Calculated properties

Q: What does LAK give for ordered In0.5Ga0.5AlO3 (space group Cm, No. 8) (remark: doubtful: it includes the strain energy of another functional's geometry)?
A: The energy of mixing from GaAlO3 and InAlO3 in the Cm structure is -38.42 meV/atom.